reaction NiCl* → Ni* + Cl* on Al/Ni-terminated NiAl(110) precovered with 7.5 Al(CH3) per nm², cell cross-section 0.94 nm^2 / rev-vdW-DF2 (remark: this method missed its lab check on clean surfaces' barriers; the layer rearranges into a higher form than its reference, and a lower one may exist; an adsorbed state may be short-lived; the barrier may be too high, as the path starts above the reactants' lowest state; a reactant or product has no intact minimum) / intrinsic activation energy of the surface step, from the adsorbed reactant: 0.79 eV